Calculations on an YIn2Cu3O6(010) slab (C2/m, no. 12) (5.1 Å film) with DFT-PBE yield an EA of 3.89 eV.